crystal  symmetry  theory  result  measured
Al3OsLa5  P63/mcm  GGA-PBE  crystal density 6.05 g/cm^3; E_compound − E_competing phases 147 meV atom⁻¹; cohesion energy 4.62 eV/atom; N(E_F) 1.09 per eV per atom  -
ThFeI5Br  Cc  r²SCAN+U  crystal density 4.88 g/cm^3; E_compound − E_competing phases 20 meV atom⁻¹  -
CoNpB4  Cmmm  r2SCAN meta-GGA  crystal density 9.86 g/cm^3; E_compound − E_competing phases -25 meV atom⁻¹; cohesion energy 6.18 eV/atom; N(E_F) 0.15 per eV per atom  -
Zr2VH6  I4/mmm  r2SCAN meta-GGA  crystal density 5.30 g/cm^3; cohesion energy 3.84 eV/atom; N(E_F) 0.222 per eV per atom  -
Ni2CrMoP4  P-6m2  r2SCAN meta-GGA  crystal density 6.23 g/cm^3; E_compound − E_competing phases 49 meV atom⁻¹; cohesion energy 4.52 eV/atom; N(E_F) 0.33 per eV per atom  -
chromium(II,III) fluoride  Imma  r²SCAN+U  crystal density 3.04 g/cm^3  -
Lu2FeGa6  Fm-3m  GGA-PBE  crystal density 8.54 g/cm^3; E_compound − E_competing phases 38 meV atom⁻¹; cohesion energy 3.64 eV/atom; N(E_F) 0.51 per eV per atom  -
epsilon-iron monosilicide  P213  GGA-PBE  crystal density 6.33 g/cm^3; E_compound − E_competing phases -98 meV atom⁻¹; cohesion energy 5.25 eV/atom  density = 6.1 g/cm³